{"formula": "Fe4AlSi3", "sg": "P4/mmm, tetragonal", "case": "temperature: 1600", "xc": "PET-MAD, by classical dynamics", "mean linear thermal expansion from 300 K to 1600 K in dynamics under a universal potential [10⁻⁶/K]": 11.4}